Simulation summary

We ran DFT-PBEsol on a neutral vacancy on the Cl sublattice in monoclinic Cl2CrH12IN4 (No. 12) (40-atom simulation cell) and found that its net spin magnetization integrated over the cell is 6.999 μB and its largest on-site spin moment is 3.515 μB.
We ran DFT-PBE on a Si dopant on a N site in beta-GaN (on 1 of 16 sublattice sites) and found that its net spin magnetization integrated over the cell is 0.925 μB and its largest on-site spin moment is 0.138 μB.
When a N dopant on an O site (4-fold site) in orthorhombic O4SiSn (No. 65) (12.5% N doping) is calculated with DFT-r2SCAN, the net spin magnetization integrated over the cell is 1 μB and the largest on-site spin moment is 0.673 μB.
When a Hf dopant on a Ta site in orthorhombic O5Ta2 (No. 55) (on 1 of 8 sublattice sites) is calculated with DFT-HSE06 (remark: doubtful), the net spin magnetization integrated over the cell is 0.000 μB and the largest on-site spin moment is 0.126 μB.